DFT results

Task: estimate the SevenNet-l3i5 (machine-learned potential) result for trigonal Al3PSb2 (space group P3m1) (remark: without LO-TO splitting).
Answer: maximum zone-center phonon frequency (no LO-TO splitting) 394 cm^-1

Q: What does rSCAN give for orthorhombic ordered Mg0.5Cd0.5Te (space group Pmn21)?
A: The ΔHf is -0.80 eV atom⁻¹.

Q: What does GGA-PBEsol give for SrGeN2 (space group I-42d)?
A: The average high-frequency dielectric constant is 5.813, the long-wavelength index of refraction (isotropic average) is 2.411 and the extraordinary minus ordinary refractive index is -0.119.

Q: What does GGA-PBEsol give for tetragonal Rh2ZnIn (space group P4/mmm) (ε_biax = +2% in the (110) plane)?
A: The calculated band gap is 0.00 eV.